DFT results

- trigonal Ti₂TaNbN₄ (P3m1): SevenNet-l3i5 (machine-learned potential) single-crystal elastic constant C44 38.59 GPa, νH 0.417, polycrystalline P-wave velocity 6.054 km s⁻¹, aggregate shear-wave velocity VS 2.286 km s⁻¹, Debye temperature from elastic constants 330.6 K
- tetragonal TaAsP (P4/nmm): PET-OMat-S (machine-learned potential) volume 16.4 Å³/atom
- trigonal NaLiSnF₆ (P312), using the NaLiTiF₆ cell parameters: GGA-PBEsol lowest optical phonon frequency at Γ (imaginary shown as negative) 94.37 1/cm, mean high-frequency relative permittivity 2.196, isotropically averaged refractive index n(λ → ∞) 1.482, linear birefringence (e-ray index minus o-ray index) -0.001
- monoclinic Mg₂ZnO₃ (C2/m): BEEF-vdW volume 9.9 Å³/atom
- La3YBi4 (Cmmm): MACE-MPA-0 (machine-learned potential) isotropic shear modulus μ (Hill approximation) 29.10 GPa, Young's modulus (Voigt–Reuss–Hill average) 72.60 GPa, νH 0.247, polycrystalline P-wave velocity 3.339 km s⁻¹, aggregate shear-wave velocity VS 1.935 km s⁻¹, Debye temperature from elastic constants 193.9 K
- tetragonal SrMgAu₂ (P4/mmm), using the CaMgAu₂ cell parameters: r²SCAN (remark: doubtful) mean Fermi velocity ⟨vF⟩ 7.124 10⁵ m/s
- tetragonal Ni₂CuSn (I4/mmm): MS2 DOS near EF (about ±0.2 eV) 0.551 states/eV per atom, mean Fermi velocity ⟨vF⟩ 5.215 10⁵ m/s
- tetragonal TaPt₂Cu (I4/mmm): r²SCAN D_calc 17.84 g/cc, average distance from each atom to its closest neighbor 2.747 angstrom, a 3.915 angstrom, length of lattice vector c 7.708 angstrom, avg. NN distance at the Ta site (12 neighbors) 2.754 angstrom
- orthorhombic Zr₂AuCu (Cmmm): PET-OMat-S (machine-learned potential) bulk modulus B 117 GPa
- trigonal In₄N₃Sb (P3m1), using the In₄N₃As cell parameters: r²SCAN average distance from each atom to its closest neighbor 2.217 angstrom, avg. NN distance at the Sb site (4 neighbors) 2.734 angstrom
- triclinic ZnAl₂SeTe₃ (P1), uniaxial strain ε = -1.5% along [001]: GGA-PBEsol volume 28.1 Å³/atom
- tetragonal BaGaAlTe₄ (P4/nbm): r2SCAN+D3(BJ)-ATM hole effective mass mh* harmonically averaged over directions 0.653 m_e
- trigonal PtAs (P-3m1): SCAN DOS near EF (about ±0.2 eV) 0.345 states/eV per atom, mean Fermi velocity ⟨vF⟩ 9.422 10⁵ m/s
- rhombohedral CdCN₂ (R-3m): AM05 computed electronic band gap 0.00 eV
- Mg4LaY (F-43m): vdW-DF-C09 computed electronic band gap 0.00 eV
- rhombohedral Sr₂AuP (R-3m): GGA-PBEsol polycrystalline P-wave velocity 3.295 km s⁻¹, aggregate shear-wave velocity VS 1.844 km s⁻¹, Debye temperature from elastic constants 196.3 K